Simulation summary

r2SCAN gives Al6Fe5 (Immm) an E(lowest collinear) − E(spin spiral) of 0.0 meV per magnetic atom, a deviation from collinearity of the nearest mutually rotated spins in the spin spiral of 0.00 ° and a magnitude of the spin-spiral wave vector q of 0 ° per nm.

r2SCAN+rVV10 gives GaReI6 (P6322) a ρ_calc of 5.46 g/cm³, a decomposition energy (negative if stable) of 114 meV per atom and a cohesive energy (E_coh) of 2.66 eV/atom.

r2SCAN+rVV10 predicts that Sc3Se5 (C2/m) has a ρ_calc of 4.57 g/cm³, a decomposition energy (negative if stable) of 55 meV per atom and a cohesive energy (E_coh) of 5.07 eV/atom.

Measurements on NaSbO3 (ilmenite, R-3) find a band gap of 3.6 eV. DD-RSH-CAM with spin-orbit coupling predicts that perovskite sodium antimonate has a calculated energy gap of 4.4 eV.

r2SCAN+rVV10 predicts that SnCuSrLiSe4 (I-4) has a formation energy per atom of -1.0 eV/atom.

r2SCAN+rVV10 gives Ag3ScZrTe5 (R3m) a V/N of 27 Å3/atom.

r2SCAN predicts that Ni2Ag3O6(10-12) (P6_3/mcm) has a surface energy per unit area of 0.8 J/m2.

r2SCAN+rVV10 gives SrAs2O6 (P-31m) a ρ_calc of 4.99 g/cm³, a decomposition energy (negative if stable) of -97 meV per atom and a cohesive energy (E_coh) of 4.79 eV/atom.

r2SCAN+U predicts that PdMn3F8(100) (Cmmm) has a WF of 6.1 eV.

r2SCAN predicts that TiGa2BaO6 (R3m) (non-spin-polarized) has a ρ_calc of 5.94 g/cm³ and a cohesive energy (E_coh) of 5.67 eV/atom.

r2SCAN gives Y6B (R-3) a site magnetic moment (max.) of 0.14 μB, a volume magnetization μ_0M of 0.00 T and an absolute value of the spin polarization at E_F of 0.00 %.

r2SCAN gives AlFeMnTi(210) (F-43m) a WF of 4.0 eV.